Computed values

1. alpha-Al2O3 (space group R-3c), Cl on O's site next to Hf on Al's site, charge +1, spin 1/2, about C1 symmetry: PBEsol on HSE06 geometries net spin magnetization summed over all Al sites 0.07 electrons, net spin magnetization summed over all Cl sites 0.07 electrons, net spin magnetization summed over all Hf sites 0.58 electrons, net spin magnetization summed over all O sites 0.28 electrons